{"formula": "AlF3 in its bulk form", "sg": "R-3c", "case": "etch reaction AlF3(s) + 3 CF3COOH(g) → Al(CF3COO)3(g) + 3 HF(g)", "xc": "rev-vdW-DF2//r2SCAN+rVV10", "remark": "only r2SCAN+rVV10 has a lab check's verdict", "overall reaction energy per removed atom [eV]": 2.95}
{"formula": "YF3(010)", "case": "reaction Y* + 3 F* + 3 HBr(g) → Y vacancy + YBr3(g) + 3 HF(g) at a top Y atom (originally bonded to 8 F), 1.66 nm² cell", "xc": "RPBE//r2SCAN+rVV10", "remark": "r2SCAN+rVV10 missed its lab check on which materials etch", "overall reaction energy per removed atom [eV]": 3.68}
{"formula": "NiCl2(10-14) plus one NiCl2 unit", "case": "reaction Ni* + 2 Cl* + 2 C2H6(g) → Ni(C2H5)2(g) + 2 HCl(g) at the added Ni atom (originally bonded to 4 Cl), A = 1.44 nm² per surface cell", "xc": "ωB97M-V//r2SCAN+rVV10", "remark": "r2SCAN+rVV10 missed its lab check on which materials etch", "overall reaction energy per removed atom [eV]": 4.87}
{"formula": "HfF4 (100) surface", "case": "reaction Hf* + 4 F* + 3 H2O(g) → Hf vacancy + HfF(OH)3(g) + 3 HF(g) at a top Hf atom (originally bonded to 6 F), A = 1.52 nm² per surface cell", "xc": "RPBE//r2SCAN+rVV10", "remark": "r2SCAN+rVV10 missed its lab check on which materials etch", "overall reaction energy per removed atom [eV]": 2.52}
{"formula": "MgF2 (110) surface", "case": "reaction Mg* + 2 F* + 2 Hacnac(g) → Mg vacancy + Mg(acnac)2(g) + 2 HF(g) (acnac = 4-iminopent-2-en-2-olate) at a top Mg atom (originally bonded to 5 F), A = 1.58 nm² per surface cell", "xc": "r2SCAN+rVV10", "remark": "this method missed its lab check on which materials etch", "overall reaction energy per removed atom [eV]": 5.24}
{"formula": "fluorinated (-111) facet of m-ZrO2 carrying 18.0 F per square nanometre", "case": "reaction Zr* + 4 F* + 3 Hdmae(g) → Zr vacancy + ZrF(dmae)3(g) + 3 HF(g) (dmae = 2-dimethylaminoethoxide) at a top Zr atom (originally bonded to 6 F; already out on the surface, 6.4 Å from its lattice site), reconstructed surface, 1.33 nm² cell", "xc": "ωB97M-V//r2SCAN+rVV10", "remark": "r2SCAN+rVV10 missed its lab check on which materials etch; the surface has many rebuilt forms, and lower ones may exist; the surface is metastable, as it has a lower form", "overall reaction energy per removed atom [eV]": 2.46}
{"formula": "CaF2 in its bulk form", "sg": "Fm-3m", "case": "etch reaction CaF2(s) + TMEDA(g) → CaF2(TMEDA)(g) (TMEDA = tetramethylethylenediamine)", "xc": "HSE06-D3(BJ)//r2SCAN+rVV10", "remark": "only r2SCAN+rVV10 has a lab check's verdict", "overall reaction energy per removed atom [eV]": 2.83}
{"formula": "SrF2 in its bulk form", "sg": "Fm-3m", "case": "etch reaction SrF2(s) + 2 pyridine(g) → SrF2(py)2(g) (py = pyridine)", "xc": "ωB97M-V//r2SCAN+rVV10", "remark": "only r2SCAN+rVV10 has a lab check's verdict", "overall reaction energy per removed atom [eV]": 2.79}